We ran LAK on r2SCAN geometries on an In atom (bonded to 5 O at 2.08 to 2.39 Å) in amorphous InGaZnO4 cooled from the melt at 3 K/ps (undefected host, quenched structure no. 3) (remark: such values missed their lab check, which had only other elements; a learned potential made the glass) and found that its ¹¹⁵In nuclear quadrupole coupling constant (C_Q) is 175 MHz.